{"compound": "W(110) with a terrace O density of 0.9 per nm²", "system": "etch step *W + *O → WO(g) (the W is an adatom, and takes O from the terrace), surface area of 1.13 nm² per cell", "method": "transition-state theory on RPBE//r2SCAN+rVV10", "remark": "not checked against measurements; a higher saddle may lie on the way; the products lie above the transition state", "log10 of the rate constant of the barrier-crossing step at 25 °C, with k in s⁻¹": -9.9, "log10 of the rate constant of the barrier-crossing step at 250 °C, with k in s⁻¹": -0.2, "log10 of the rate constant of the barrier-crossing step at 600 °C, with k in s⁻¹": 4.9}
{"compound": "amorphous InGaZnO4 of low density (4.75 g/cm³)", "system": "Zn atom (bonded to 4 O; 3.91 Å from the defect) at an O vacancy (charge 0; the missing O was bonded to 1 In and 2 Ga; nearest metals Ga at 1.5 Å, In at 1.9 Å, Ga at 2.7 Å, Zn at 3.2 Å and Zn at 3.3 Å)", "method": "LAK on r2SCAN geometries", "remark": "such values missed their lab check; a learned potential made the glass", "QCC C_Q for Zn-67 [MHz]": 22.4}
{"compound": "gas-phase dissociation 1-C4H8⁺ → CH2CHCH2CH2 + H⁺", "system": "parent molecule: 1-butene", "method": "ωB97M-V//ωB97X-D3(BJ)", "remark": "not checked against measurements", "D(0 K) [eV]": 8.45}
{"compound": "the gas-phase addition RuO4 + BH3 → RuH(O)3(BH2O)", "method": "PW6B95-D3(BJ) on a saddle from the learned potential OrbMol-v2", "remark": "not checked against measurements; DFT didn't confirm this saddle", "transition-state energy without ZPE or thermal corrections vs. the free reactants (singlet route, step 1 of 2) [kJ mol⁻¹]": -41.6}
{"compound": "adsorbate-free Rh (111) facet", "system": "C atom (bonded to H and 2 C, and to Rh of the surface; one of 5 alike) of intact adsorbed aniline, at a coverage of 1.01/nm²", "method": "PBEsol ΔSCF on r2SCAN+rVV10 geometries", "remark": "not checked against measurements", "ΔE_B(C 1s) with Φ of the adsorbate-free surface added, referenced to the C site in gaseous PhNH2 bonded to H and 2 C at heavy-atom distances of 1.39 and 1.39 Å [eV]": -0.07}
{"compound": "bare TiN(100)", "system": "reaction Mo(PhEt)2 → C16H19Mo* + H* (by C-H scission, on the surface's metal atoms; Mo(PhEt)2 = bis(ethylbenzene)molybdenum) at a full inhibitor layer of bis(dimethylamino)dimethylsilane (bound by SiMe2(NMe2)2 → SiC4H12N* + C2H6N*; 1.1 per nm²), 1.78 nm² cell", "method": "rev-vdW-DF2//r2SCAN+rVV10", "remark": "not checked against measurements", "E_TS − E_IS, with the adsorbed state as initial state (IS) [eV]": 1.95}
{"compound": "amorphous indium gallium zinc oxide with an atomic ratio of In:Ga:Zn = 2:1:1", "system": "H atom (neighbours In at 1.81 Å (which has 5 O), In at 2.11 Å (4 O); nearest O at 2.63 and 2.69 Å) at an O vacancy holding one H (charge 0; as H on metal; the missing O was bonded to 3 In and 1 Ga; nearest metals In at 1.8 Å, In at 2.4 Å, Ga at 2.5 Å, In at 3.5 Å and In at 3.6 Å)", "method": "HSE06 on r2SCAN geometries", "remark": "not checked against measurements; a learned potential made the glass; this form is never the stable one in HSE06", "A_iso(¹H) [MHz]": 12.7, "principal value of A(¹H) with the smallest magnitude [MHz]": 11.5, "principal ¹H hyperfine coupling constant of intermediate magnitude [MHz]": 12.0, "strongest principal hyperfine coupling to the hydrogen-1 nucleus [MHz]": 14.6}
{"compound": "amorphous SiO2 with 4.1 OH/nm²", "system": "MoO2Cl2 adsorbed on a full inhibitor layer of (diethylamino)trimethylsilane (bound by SiMe3(NEt2) + H* → SiC3H9* + C4H11N; 2.8 per nm²), less one molecule per cell,, A = 1.45 nm² per cell", "method": "transition-state theory on ωB97M-V//r2SCAN+rVV10", "remark": "not checked against measurements; one patch of a glass that a learned potential made; the slab has a lower form; with estimated vibrations", "log10 of the rate constant for non-dissociative desorption in s⁻¹ at 250 °C": 11.5, "log10 of the rate constant for non-dissociative desorption in s⁻¹ at 400 °C": 12.8}